Computed values

| Compound | Symmetry | Case | Functional | Remark | Result |
|---|---|---|---|---|---|
| scandium trialuminide (Al3Sc) | Pm-3m | Ru replacing Sc at the coherent twin interface with (111) twin plane, mirror twin | r²SCAN (VASP) | not checked against measurements; the reference site may not be converged; a lower structure may be missing | segregation energy (on the site nearest the fault plane, negative if bound) -0.068 eV; segregation energy (on the lowest site near the fault, negative if bound) -0.246 eV; change in the fault energy per 1% of sites (of the Sc sites, estimated for a dilute random solution) -2.4 mJ/m² |
| indium replacing one silicon atom in the outermost layer of the (0001) surface of Ti5Si3 terminated by silicon and titanium | - | structural relaxation displaces indium from the site | rev-vdW-DF2 | this method missed its lab check on pure metals; reference state: run without spin, though it may be magnetic | segregation energy (from the like site 5.1 Å deep, negative if this site is favored) -1.16 eV |
| ZrN | Fm-3m | Al on Zr's site at the coherent twin boundary through the cations on (111) | RPBE on r²SCAN geometries | not checked against measurements | segregation energy (on the site nearest the fault plane, negative if bound) 1.301 eV; segregation energy (on the lowest site near the fault, negative if bound) -0.112 eV |
| cadmium selenide (CdSe) | P6_3mc | O substituting for Se at the I2 intrinsic stacking fault on (0001), charge state 0 | PBEsol on rescaled r²SCAN geometries (VASP) | not checked against measurements | segregation energy (on the site nearest the fault plane, negative if bound) 0.022 eV; segregation energy (on the lowest site near the fault, negative if bound) -0.003 eV |
| osmium (Os) | P6_3/mmc | Cr substituting for Os at the I2 intrinsic stacking fault on (0001) | PBEsol on r²SCAN geometries | not checked against measurements; the guest's magnetic state differs between sites; this method finds another magnetic state | segregation energy (on the site nearest the fault plane, negative if bound) 0.153 eV |
| gold (Au) | Fm-3m | Si replacing Au at the coherent twin interface with (111) twin plane | RPBE on rescaled r²SCAN geometries (VASP) | not checked against measurements | segregation energy (on the site nearest the fault plane, negative if bound) -0.017 eV |
| Ni-terminated δ-Ni2Si(100) with Nb substituted for one Ni atom 0.7 Å below the surface | - | lattice constants ordered b < a < c | r²SCAN+rVV10 on rescaled rev-vdW-DF2 geometries | the same calculation in rev-vdW-DF2 missed its lab check on pure metals; a host atom moved far off its site; reference state: a whole plane shifted sideways, so it may depend on the slab's size | segregation energy (from the like site 3.8 Å deep, negative if this site is favored) -0.03 eV |
| aluminum (Al) | Fm-3m | interstitial helium at a coherent (111) twin boundary | r²SCAN (VASP) | not checked against measurements | segregation energy (on the lowest site in the fault, negative if bound) -0.240 eV |
| molybdenum disilicide (MoSi2) | I4/mmm | substitutional Si on the Mo site at a stacking fault on the (110) plane, displacement vector 1/4[1-11] | RPBE on r²SCAN geometries | not checked against measurements; a lower structure may be missing | segregation energy (on the site nearest the fault plane, negative if bound) -0.448 eV |
| AlN | F-43m | Be on Al's site at the intrinsic stacking fault on (111), charge -1 | HSE06 on r²SCAN geometries (VASP) | not checked against measurements; uncertain by about 0.02 eV from the potential step across the fault | segregation energy (on the site nearest the fault plane, negative if bound, from the side of the polar fault on which the guest's energy is lower) 0.234 eV; segregation energy (on the lowest site near the fault, negative if bound, from the side of the polar fault on which the guest's energy is lower) 0.000 eV |
| aluminum antimonide (AlSb) | F-43m | O_Sb at the ISF on the (111) plane, charge state +1 | PBEsol on rescaled r²SCAN geometries (VASP) | not checked against measurements; uncertain by about 0.005 eV from the potential step across the fault | segregation energy (on the site nearest the fault plane, negative if bound, from the side of the polar fault on which the guest's energy is lower) -0.039 eV; segregation energy (on the lowest site near the fault, negative if bound, from the side of the polar fault on which the guest's energy is lower) -0.049 eV |
| titanium (Ti) | P6_3/mmc | Au_Ti at the unstable stacking fault along the 1/3[-12-10] slip path on (10-10) | PBEsol on r²SCAN geometries | not checked against measurements | segregation energy (on the site nearest the fault plane, negative if bound) 0.023 eV; segregation energy (on the lowest site near the fault, negative if bound) -0.203 eV |
| one Nb atom filling a single Co vacancy 1.9 Å beneath the Co/Si-terminated (110) facet of CoSi2 | - | structural relaxation displaces niobium from the site | rev-vdW-DF2 | this method missed its lab check on pure metals; reference state: metastable, as the impurity lies lower away from the site | segregation energy (from the like site 3.8 Å deep, negative if this site is favored) -0.73 eV |
| Ga substituting for one Al atom at a depth of 2.9 Å in Al-terminated NiAl(100) | - | - | RPBE on rescaled rev-vdW-DF2 geometries | the same calculation in rev-vdW-DF2 missed its lab check on pure metals | segregation energy (from the like site 5.7 Å deep, negative if this site is favored) -0.01 eV |
| one zirconium atom incorporated in MnP-type RhSi at the silicon lattice site 2.6 Å below the (011) surface terminated by silicon | - | lattice constants ordered b < a < c | rev-vdW-DF2 | this method missed its lab check on pure metals; reference state: a whole plane shifted sideways, so it may depend on the slab's size | segregation energy (from the like site 4.2 Å deep, negative if this site is favored) -0.87 eV |
| rhodium aluminide (RhAl) | Pm-3m | Fe substituting for Rh at the (110) antiphase boundary, fault vector 1/2[1-11], slid laterally off the ideal configuration | r2SCAN | not checked against measurements; the guest's magnetic state differs between sites | segregation energy (on the site nearest the fault plane, negative if bound) 0.059 eV |
| rhenium (Re) | P6_3/mmc | interstitial hydrogen atom at an I₂-type stacking fault on (0001) | PBEsol on r²SCAN geometries | not checked against measurements | segregation energy (on the lowest site in the fault, negative if bound) 0.120 eV; segregation energy (on the lowest site near the fault, negative if bound) 0.065 eV |
| Mg substituted for one N atom in the top plane of the N-terminated ε-TaN(10-11) surface | - | structural relaxation displaces magnesium from the site | BEEF-vdW on rescaled rev-vdW-DF2 geometries | the same calculation in rev-vdW-DF2 missed its lab check on pure metals; reference state: metastable, as a structure with a displaced host atom lies over 1 eV lower | segregation energy (from the like site 4.8 Å deep, negative if this site is favored) -7.89 eV |